Simulation summary

dissociative ionization of gaseous SnHI₃ into SnHI₂ + I⁺ + 2 e⁻ by electron impact / ωB97M-V//ωB97X-D3(BJ) (remark: not checked against measurements) / minimum energy thermochemically required for the reaction at 0 K: 12.73 eV
gas-phase dissociative ionization e⁻ + YHEt2 → YEt2⁺ + H + 2 e⁻ / CCSD(T)//ωB97X-D3(BJ) (remark: not checked against measurements) / minimum energy thermochemically required for the reaction at 0 K: 8.30 eV
dissociative electron attachment to gas-phase ZnClBr yielding ZnBr⁻ + Cl / PBE0-D3(BJ)//ωB97X-D3(BJ) (remark: not checked against measurements) / minimum energy thermochemically required for the reaction at 0 K: 2.15 eV
the gas-phase dissociative electron attachment e⁻ + Hguan → CH3CHNC(N(CH3)2)NHCH(CH3)2 + CH3⁻, parent molecule: N,N'-diisopropyl-N'',N''-dimethylguanidine / B2GP-PLYP-D3(BJ)//ωB97X-D3(BJ) (remark: not checked against measurements) / minimum energy thermochemically required for the reaction at 0 K: 3.24 eV
gas-phase dissociative ionization e⁻ + AlH(vinyl) → AlH⁺ + C2H3 + 2 e⁻ / CCSD(T)//ωB97X-D3(BJ) (remark: not checked against measurements) / minimum energy thermochemically required for the reaction at 0 K: 10.58 eV
gas-phase ion-pair formation e⁻ + AlMe(OEt) → Al(OEt)⁺ + CH3⁻ + e⁻ / r2SCAN-D4//ωB97X-D3(BJ) (remark: not checked against measurements) / minimum energy thermochemically required for the reaction at 0 K: 10.01 eV
the gas-phase dissociative ionization e⁻ + SiH2=NH → SiH2 + NH⁺ + 2 e⁻, parent molecule: silanimine / B2GP-PLYP-D3(BJ)//ωB97X-D3(BJ) (remark: not checked against measurements; a ground state's spin is unsure) / minimum energy thermochemically required for the reaction at 0 K: 18.19 eV
the gas-phase ion-pair formation e⁻ + PH2(NHtBu) → PH(NHtBu)⁺ + H⁻ + e⁻ / PBE0-D3(BJ)//ωB97X-D3(BJ) (remark: not checked against measurements) / minimum energy thermochemically required for the reaction at 0 K: 9.18 eV
gas-phase ion-pair formation e⁻ + GaMe2Et → GaMeEt⁺ + CH3⁻ + e⁻ / CCSD(T)//ωB97X-D3(BJ) (remark: not checked against measurements) / minimum energy thermochemically required for the reaction at 0 K: 9.08 eV
the gas-phase ion-pair formation e⁻ + AlMe2(NEt2) → AlMe(NEt2)⁺ + CH3⁻ + e⁻ / PBE0-D3(BJ)//ωB97X-D3(BJ) (remark: not checked against measurements) / minimum energy thermochemically required for the reaction at 0 K: 9.24 eV
gas-phase dissociative electron attachment e⁻ + GeCl3(NHtBu) → GeCl3⁻ + NHtBu / PBE0-D3(BJ)//ωB97X-D3(BJ) (remark: not checked against measurements) / minimum energy thermochemically required for the reaction at 0 K: -0.51 eV
gas-phase dissociative electron attachment e⁻ + Ta(NtBu)(NMe2)2 → Ta(NMe2)2⁻ + NtBu / PBE0-D3(BJ)//ωB97X-D3(BJ) (remark: not checked against measurements) / minimum energy thermochemically required for the reaction at 0 K: 5.77 eV